DFT results

Formula & Symmetry & Functional & Electron mass (along b) [m_e] & Electron mass (at 11° from a) [m_e] & Electron mass (at 11° from the normal to the ab plane) [m_e] \\
\hline
MnO$_{12}$V$_4$ & No. 5 & r2SCAN+U & 3.2 & 4.1 & 12 \\